Task: estimate the r²SCAN+rVV10 result for the band of the C-H stretch of CH3 bonded to N (the 4th highest in wavenumber of 7 such; 5 modes per cell) at the reacting site after the step Ta(NMe2)5 → Ta(NMe2)4* + NMe2* on bare Ru(0001) surface (cell area 1.0 nm²) (remark: such values missed their lab check in r2SCAN+rVV10; the product may have lower forms).
Answer: ω_harm (lowest mode of the band) 2942 1/cm and max. harmonic freq. in the band 2980 1/cm

Task: estimate the r²SCAN+rVV10 result for the band of the in-plane vibration of H bonded to three Mo (mixed with the up-and-down vibration of H bonded to three Mo; 2 modes per cell) at the reacting site after the step SiH4 → SiH3* + H* on bare Mo(110) surface (cell area 1.1 nm²) (remark: such values missed their lab check in r2SCAN+rVV10; the product may have lower forms).
Answer: ω_harm (lowest mode of the band) 760 1/cm and max. harmonic freq. in the band 780 1/cm

Task: estimate the r²SCAN+rVV10 result for the band of the bend of CH bonded to two C and Co (the 3rd highest in wavenumber of 3 such; 2 modes per cell) at the reacting site after the step aniline → NHPh* + H* (aniline dissociates at a bond to H) on bare Co(0001) surface (cell area 0.8 nm²) (remark: such values missed their lab check in r2SCAN+rVV10; the product may have lower forms).
Answer: ω_harm (lowest mode of the band) 739 1/cm and max. harmonic freq. in the band 758 1/cm

Task: estimate the r²SCAN+rVV10 result for the band of the bend of OH bonded to Si (mixed with the Si-O stretch of OH bonded to Si; motion of the slab's own bonds; the lower in wavenumber of 2 such; 4 modes per cell) at the reacting site after the step O-H* + MoOCl4 → O-MoOCl3* + HCl on OH-terminated α-cristobalite SiO2(101) with 4.9 single Si-OH groups per nm² (cell area 1.6 nm²) (remark: such values missed their lab check in r2SCAN+rVV10; the product may have lower forms).
Answer: ω_harm (lowest mode of the band) 865 1/cm, max. harmonic freq. in the band 906 1/cm, band position in the harmonic approximation with the electric vector perpendicular to the surface 902 1/cm and harmonic wavenumber ν̃ probed by an in-plane electric field 881 1/cm

Q: What does r²SCAN+rVV10 give for the band of the O-H stretch of hydrogen-bonded OH bonded to Si (3 modes per cell) at the reacting site before the step O-H* + HfCl4 → O-HfCl3* + HCl on β-Si3N4(0001) surface terminated with 6.0 OH and 6.0 NH per nm² (cell area 1.5 nm²) (remark: such values missed their lab check in r2SCAN+rVV10)?
A: The ω_harm (lowest mode of the band) is 3602 1/cm, the max. harmonic freq. in the band is 3611 1/cm, the band position in the harmonic approximation with the electric vector perpendicular to the surface is 3602 1/cm and the harmonic wavenumber ν̃ probed by an in-plane electric field is 3607 1/cm.

Task: estimate the r²SCAN+rVV10 result for the band of the C-H stretch of CH3 bonded to N (the higher in wavenumber of 2 such; 2 modes per cell) at the reacting site after the step SiMe3(NMe2) → SiMe3* + NMe2* on bare InAs(110) (1.6 nm² cell) (remark: the product may have lower forms).
Answer: ω_harm (lowest mode of the band) 2935 1/cm, max. harmonic freq. in the band 2954 1/cm, band position in the harmonic approximation with the electric vector perpendicular to the surface 2942 1/cm and harmonic wavenumber ν̃ probed by an in-plane electric field 2937 1/cm

Q: What does r²SCAN+rVV10 give for the band of the twist of CH2 bonded to C and N (mixed with the rock of CH3 bonded to C; 4 modes per cell) at the reacting site after the step Hf(NEtMe)4 → Hf(NEtMe)3* + NEtMe* on bare Ge(100), with buckled dimers (p(2×2)) (1.3 nm² cell) (remark: the product may have lower forms)?
A: The ω_harm (lowest mode of the band) is 1285 1/cm and the max. harmonic freq. in the band is 1329 1/cm.

Q: What does r²SCAN+rVV10 give for the band of the Al-O stretch of OH bonded to two Al (mixed with the symmetric Mo-F stretch of F bonded to Mo; 3 modes per cell) at the reacting site after the step O-H* + MoF6 → O-MoF5* + HF on hydroxylated α-Al2O3(0001), with 15.3 bridging OH per nm² (1.4 nm² cell) (remark: such values missed their lab check in r2SCAN+rVV10; the product may have lower forms; less sure, as it couples to atoms that were held)?
A: The ω_harm (lowest mode of the band) is 685 1/cm, the max. harmonic freq. in the band is 708 1/cm, the band position in the harmonic approximation with the electric vector perpendicular to the surface is 688 1/cm and the harmonic wavenumber ν̃ probed by an in-plane electric field is 697 1/cm.

Q: What does r²SCAN+rVV10 give for the band of the bend of SiH bonded to Ge and two Si (2 modes per cell) beside the reacting site before the step SiH4(g) → SiH3* + H* (at two bonded surface atoms (bare Ge and bare Ge)) on otherwise H-covered Si(110) (1.3 nm² cell)?
A: The ω_harm (lowest mode of the band) is 609 1/cm and the max. harmonic freq. in the band is 639 1/cm.

Q: What does r²SCAN+rVV10 give for the band of the symmetric C-H stretch of CH3 bonded to N (5 modes per cell) at the reacting site after the step O-H* + Hf(NMe2)4 → O-Hf(NMe2)3* + HNMe2 on AlN(10-10) fully covered with Al–OH and N–H groups (one adsorbate per top-layer Al or N) (cell area 0.9 nm²) (remark: noisy force constants; the product may have lower forms)?
A: The ω_harm (lowest mode of the band) is 2888 1/cm, the max. harmonic freq. in the band is 2925 1/cm, the band position in the harmonic approximation with the electric vector perpendicular to the surface is 2920 1/cm and the harmonic wavenumber ν̃ probed by an in-plane electric field is 2904 1/cm.

Q: What does r²SCAN+rVV10 give for the band of the N-C stretch of CH3 bonded to N (mixed with the C-C stretch of CH3 bonded to C; 3 modes per cell) at the reacting site after the step Si-H* + Hf(NEtMe)4 → Si-Hf(NEtMe)3* + HNEtMe on H-terminated Si0.5Ge0.5(100)-(2×1) (one H per dimer atom) (cell area 1.2 nm²) (remark: one random arrangement of the alloy; the product may have lower forms)?
A: The ω_harm (lowest mode of the band) is 982 1/cm and the max. harmonic freq. in the band is 1005 1/cm.

Q: What does r²SCAN+rVV10 give for the band of the antisymmetric deformation of CH3 bonded to Si (6 modes per cell) at the reacting site after the step O-H* + SiMe3(NMe2) → O-SiMe3* + HNMe2 on amorphous InGaZnO4 with a surface OH density of 6.9 nm⁻² (cell area 1.2 nm²) (remark: such values missed their lab check in r2SCAN+rVV10; one small patch, and a learned potential made the glass; the product may have lower forms)?
A: The ω_harm (lowest mode of the band) is 1429 1/cm and the max. harmonic freq. in the band is 1462 1/cm.

Task: estimate the r²SCAN+rVV10 result for the band of the C-H stretch of CH bonded to two C and Hf (10 modes per cell) at the reacting site after the step O-H* + HfCp2Cl2 → O-Hf(C5H5)2Cl* + HCl on hydroxylated monoclinic HfO2(-111), with 2.3 terminal OH and 2.3 bridging OH per nm² (1.3 nm² cell) (remark: such values missed their lab check in r2SCAN+rVV10; the product may have lower forms).
Answer: ω_harm (lowest mode of the band) 3180 1/cm and max. harmonic freq. in the band 3234 1/cm

Task: estimate the r²SCAN+rVV10 result for the band of the La-O stretch of O bonded to La and Mo (mixed with the antisymmetric La-O stretch of O bonded to three La and Mo; the lower in wavenumber of 2 such; 2 modes per cell) at the reacting site after the step MoO2Cl2 → MoO2Cl* + Cl* on bare La2O3(0001) in its hexagonal phase (cell area 1.2 nm²) (remark: such values missed their lab check in r2SCAN+rVV10; the product may have lower forms).
Answer: ω_harm (lowest mode of the band) 318 1/cm and max. harmonic freq. in the band 326 1/cm

Q: What does r²SCAN+rVV10 give for the band of the umbrella of CH3 bonded to Si (3 modes per cell) at the reacting site after the step SiMe3(NMe2) → SiMe3* + NMe2* on bare Rh(111) (1.0 nm² cell) (remark: such values missed their lab check in r2SCAN+rVV10; the product may have lower forms)?
A: The ω_harm (lowest mode of the band) is 1230 1/cm and the max. harmonic freq. in the band is 1244 1/cm.

Q: What does r²SCAN+rVV10 give for the band of the C-H stretch of CH2 bonded to two C (the highest in wavenumber of 3 such; 2 modes per cell) at the reacting site after the step Ru(EtCp)2 → C14H17Ru* + H* (Ru(EtCp)2 dissociates at a C-H bond of an ethyl's CH3) on Ir(111) covered by a quarter monolayer of fcc-hollow O in a (2×2) structure (cell area 1.0 nm²) (remark: such values missed their lab check in r2SCAN+rVV10; the product may have lower forms)?
A: The ω_harm (lowest mode of the band) is 2999 1/cm and the max. harmonic freq. in the band is 3009 1/cm.